Computed values

compound & space group & system & functional & remark & solution energy (without zero-point energy) [eV] & solution energy (with zero-point energy from r2SCAN) [eV] \\
\hline
MoP (molybdenum phosphide) & P$\bar{6}$m2, #187 & nitrogen interstitial, most stable site, N next to 1 P and 3 Mo, host P displaced off the lattice sites, N taken from NH3 with release of H2 & RPBE on rescaled r2SCAN geometries & not checked against measurements & 3.69 & 3.32 \\